formula  case  functional  remark  result
amorphous InZnO_x (In/Zn = 1/3)  Zn atom (bonded to 4 O; 3.55 Å from the defect) (the lower in coupling of 2 such) at interstitial H (charge -1; as H on metal; nearest metals Zn at 1.6 Å, In at 1.9 Å, Zn at 2.7 Å, Zn at 3.0 Å and Zn at 3.1 Å)  LAK on r²SCAN geometries  such values missed their lab check; a learned potential made the glass; usually not the lowest form at this charge  C_Q(⁶⁷Zn) -16.4 MHz
a-InGaZnO4 obtained at a quenching rate of 3 K ps⁻¹  Zn atom (bonded to 4 O; 3.60 Å from the defect) at an O vacancy holding one H (charge -1; as H on metal; the missing O was bonded to 3 Ga; nearest metals Ga at 1.7 Å, Ga at 2.0 Å, Ga at 2.2 Å, Ga at 3.0 Å and Zn at 3.3 Å)  r2SCAN  such values missed their lab check; a learned potential made the glass; metals trap two of the electrons, and in HSE06 such forms are almost never as stable as charge +1  C_Q(⁶⁷Zn) 28.8 MHz; quadrupole asymmetry parameter η 0.60